interface of AlGaN (Al fraction 0.375) with AlGaN (Al fraction 0.1875) on a (0001) GaN substrate | HSE06 + SOC (remark: this method failed a lab check: barrier for holes) | band offset VBM(first layer) − VBM(second layer): -0.0890 eV
trigonal Mg3Nb6O11 (11-20) on a cubic CdSe (110) substrate | r²SCAN+rVV10 | work of interfacial separation: 1.38 J m-2 | shortest interatomic distance across the interface: 2.11 Å | interface dipole barrier: -0.487 eV